Computed values

At the LDA level, PbSe (Pm-3m) shows an E − E_rocksalt of 240.0 meV per atom. According to PBEsol, YN (P63/mmc) (started as NiAs type) has an E − E_rocksalt of 364.4 meV per atom. At the PBE+D2 level, NaCl (P63/mmc) (wurtzite starting geometry) shows an E − E_rocksalt of 88.93 meV per atom. According to rVV10, wurtzite MgS (P63mc) (started as wurtzite) (remark: doubtful: it includes the strain energy of another functional's geometry) has an E − E_rocksalt of -5.66 meV per atom.